{"formula": "V₂W₅C₂N₅", "sg": "P3m1", "case": "Mo-on-W substitution (Mo_{W}) (site 4 of 5), 20% Mo substitution", "xc": "DFT-r2SCAN", "DOS within ~0.4 eV of EF [states/eV per atom]": 0.324}
{"formula": "Au₁₂Ag₃Ga", "sg": "P4/mmm", "case": "neutral missing Au atom (V_{Au}) (site 3 of 5), 32 atoms per supercell", "xc": "DFT-r2SCAN", "DOS within ~0.4 eV of EF [states/eV per atom]": 0.304}
{"formula": "Pd₃Ni", "sg": "P4/mmm", "case": "neutral missing Pd atom (V_{Pd}) (next to 12 Pd), 32 atoms per supercell", "xc": "DFT-PBEsol", "DOS within ~0.4 eV of EF [states/eV per atom]": 1.482, "spin polarisation of the electronic states near the Fermi level [%]": -39.03, "total spin moment ms of the cell [μ_B]": 14.1, "largest local magnetic moment (spin contribution) [μ_B]": 0.939}
{"formula": "Y₄SnBi₂", "sg": "I4̄2d", "xc": "HSE12", "DOS within ~0.4 eV of EF [states/eV per atom]": 0.777}
{"formula": "Mg₄Au₃Cu", "sg": "R3̄m", "case": "Pt-on-Au substitution (Pt_{Au}) (14-fold site), 1 of 12 replaced", "xc": "r2SCAN+SOC", "DOS within ~0.4 eV of EF [states/eV per atom]": 0.269}
{"formula": "Mg2CdSc6In3", "sg": "C2/m", "xc": "DFT-r2SCAN", "DOS within ~0.4 eV of EF [states/eV per atom]": 0.797, "arithmetic mean of the Voigt and Reuss shear moduli [GPa]": 40.38, "VRH-averaged elastic modulus E [GPa]": 100.6, "Voigt-Reuss-Hill Poisson ratio ν_VRH": 0.246, "longitudinal acoustic velocity (polycrystalline average) [km/s]": 4.992, "S-wave velocity of the polycrystalline material [km/s]": 2.898}
{"formula": "Sr₄Ca₆Pd₃Ir", "sg": "P1", "xc": "DFT (LDA)", "DOS within ~0.4 eV of EF [states/eV per atom]": 0.476}
{"formula": "RhCo₅Ni₂", "sg": "Pmmn", "xc": "vdW-DF2", "DOS within ~0.4 eV of EF [states/eV per atom]": 0.923, "spin polarisation of the electronic states near the Fermi level [%]": -50.24, "largest local magnetic moment (spin contribution) [μ_B]": 1.720}
{"formula": "EuGe2-type BaSi₂", "case": "W-on-Ba substitution (W_{Ba}), 1 of 9 replaced", "xc": "r2SCAN+SOC", "DOS within ~0.4 eV of EF [states/eV per atom]": 0.443}
{"formula": "MoW₃Cr₉", "sg": "R3m", "xc": "DFT-PBEsol", "DOS within ~0.4 eV of EF [states/eV per atom]": 1.134, "W₄Cr₉–Mo₄Cr₉ mixing energy (R3̄m endmembers as reference) [meV/atom]": -1.569}
{"formula": "AuCu5Ga2", "sg": "I4/mmm", "case": "neutral Au-on-Cu antisite (next to 2 Au, 6 Cu and 4 Ga), 32-atom cell", "xc": "DFT-PBEsol", "DOS within ~0.4 eV of EF [states/eV per atom]": 0.300}
{"formula": "Rh₂ZnIn₂", "sg": "P4/mbm", "case": "neutral missing In atom (V_{In}), 30 atoms per supercell", "xc": "DFT-r2SCAN", "DOS within ~0.4 eV of EF [states/eV per atom]": 0.334}